DFT results

MACE-MPA-0+D3(BJ) (machine-learned potential) run on CdSSe₄ (No. 31), -0.8% uniaxial strain along [100] finished: strain energy per atom = 0.215 meV atom⁻¹, σ (uniaxial, tension positive) = -0.277 GPa
AM05 run on GeSi₃C₆ (No. 8), -1% biaxial strain in the (001) plane finished: computed energy gap = 0.00 eV
DFT (r2SCAN) run on K₃ClI₂ (No. 164), +1.2% biaxial strain in the (11-20) plane finished: softest optical mode frequency at q = 0 (negative if unstable) = 42.76 cm^-1, average high-frequency dielectric constant = 2.591, directionally averaged long-wavelength refractive index = 1.610
DFT (r2SCAN) run on SrZn₂Ge₂ (No. 139), +2% biaxial strain in the (001) plane finished: average DOS within approximately ±0.2 eV of the Fermi level = 0.180 states/eV per atom, strain energy per atom = 5.124 meV atom⁻¹, avg. in-plane stress (+ = tension) = 2.108 GPa